## BaCaTi$_2$O$_6$ [Amm2]
r2SCAN meta-GGA results
root mean square displacement (RMSD) of Ti along the crystallographic a axis at 298 K: 0.060 Å
rms displacement of Ti along the b axis at 298 K: 0.061 Å
√⟨u_c²⟩ of Ti at 298 K: 0.074 Å
root mean square displacement (RMSD) of O along the crystallographic a axis at 298 K: 0.086 Å
rms displacement of O along the b axis at 298 K: 0.082 Å
√⟨u_c²⟩ of O at 298 K: 0.093 Å

## K$_3$O(NO$_2$) [I4cm]
r2SCAN meta-GGA results
√⟨u_c²⟩ of K at 298 K: 0.167 Å
u$_{rms}$ of K perpendicular to c at 298 K: 0.161 Å
√⟨u_c²⟩ of N at 298 K: 0.156 Å
u$_{rms}$ of N perpendicular to c at 298 K: 0.195 Å
√⟨u_c²⟩ of O at 298 K: 0.192 Å
u$_{rms}$ of O perpendicular to c at 298 K: 0.164 Å

## Cu$_4$ZnFeGe$_2$S$_8$ [Amm2]
r2SCAN meta-GGA results
root mean square displacement (RMSD) of Cu along the crystallographic a axis at 298 K: 0.118 Å
rms displacement of Cu along the b axis at 298 K: 0.118 Å
√⟨u_c²⟩ of Cu at 298 K: 0.116 Å
root mean square displacement (RMSD) of Zn along the crystallographic a axis at 298 K: 0.103 Å
rms displacement of Zn along the b axis at 298 K: 0.104 Å
√⟨u_c²⟩ of Zn at 298 K: 0.108 Å

## Rb$_2$SeO$_4$ (dirubidium selenate) [Pnma]
r2SCAN meta-GGA results
root mean square displacement (RMSD) of Rb along the crystallographic a axis at 298 K: 0.136 Å
rms displacement of Rb along the b axis at 298 K: 0.154 Å
√⟨u_c²⟩ of Rb at 298 K: 0.148 Å
root mean square displacement (RMSD) of Se along the crystallographic a axis at 298 K: 0.111 Å
rms displacement of Se along the b axis at 298 K: 0.121 Å
√⟨u_c²⟩ of Se at 298 K: 0.113 Å

## BeAl2O4 [Pnma]
r2SCAN meta-GGA results
root mean square displacement (RMSD) of Be along the crystallographic a axis at 298 K: 0.069 Å
rms displacement of Be along the b axis at 298 K: 0.067 Å
√⟨u_c²⟩ of Be at 298 K: 0.056 Å
root mean square displacement (RMSD) of Al along the crystallographic a axis at 298 K: 0.053 Å
rms displacement of Al along the b axis at 298 K: 0.053 Å
√⟨u_c²⟩ of Al at 298 K: 0.054 Å

## AgNiF$_3$ [Cmcm]
r2SCAN+U results
root mean square displacement (RMSD) of F along the crystallographic a axis at 298 K: 0.109 Å
rms displacement of F along the b axis at 298 K: 0.115 Å
√⟨u_c²⟩ of F at 298 K: 0.107 Å

## LaMnOTe$_2$ [C2/m]
r2SCAN meta-GGA results
root mean square displacement (RMSD) of La along the crystallographic a axis at 298 K: 0.097 Å
rms displacement of La along the b axis at 298 K: 0.084 Å
√⟨u_c²⟩ of La at 298 K: 0.104 Å
root mean square displacement (RMSD) of Mn along the crystallographic a axis at 298 K: 0.104 Å
rms displacement of Mn along the b axis at 298 K: 0.098 Å
√⟨u_c²⟩ of Mn at 298 K: 0.108 Å

## BaGdFe$_2$O$_5$ [Pmma]
r2SCAN+U results
root mean square displacement (RMSD) of Fe along the crystallographic a axis at 298 K: 0.071 Å
rms displacement of Fe along the b axis at 298 K: 0.065 Å
√⟨u_c²⟩ of Fe at 298 K: 0.068 Å
root mean square displacement (RMSD) of O along the crystallographic a axis at 298 K: 0.087 Å
rms displacement of O along the b axis at 298 K: 0.082 Å
√⟨u_c²⟩ of O at 298 K: 0.101 Å

## K2SrCeSe4 [P2/m]
r2SCAN+rVV10 results
root mean square displacement (RMSD) of Ce along the crystallographic a axis at 298 K: 0.089 Å
rms displacement of Ce along the b axis at 298 K: 0.084 Å
√⟨u_c²⟩ of Ce at 298 K: 0.098 Å
root mean square displacement (RMSD) of Se along the crystallographic a axis at 298 K: 0.105 Å
rms displacement of Se along the b axis at 298 K: 0.104 Å
√⟨u_c²⟩ of Se at 298 K: 0.107 Å

## CuAl$_5$Se$_8$ [C2]
r2SCAN meta-GGA results
root mean square displacement (RMSD) of Se along the crystallographic a axis at 298 K: 0.101 Å
rms displacement of Se along the b axis at 298 K: 0.101 Å
√⟨u_c²⟩ of Se at 298 K: 0.099 Å

## LaPO$_4$ (lanthanum(III) phosphate) [Cmcm]
r2SCAN meta-GGA results
root mean square displacement (RMSD) of O along the crystallographic a axis at 298 K: 0.110 Å
rms displacement of O along the b axis at 298 K: 0.088 Å
√⟨u_c²⟩ of O at 298 K: 0.106 Å

## Ca$_2$P$_2$Se$_6$ [P2$_1$/c]
r2SCAN meta-GGA results
root mean square displacement (RMSD) of Se along the crystallographic a axis at 298 K: 0.118 Å
rms displacement of Se along the b axis at 298 K: 0.118 Å
√⟨u_c²⟩ of Se at 298 K: 0.120 Å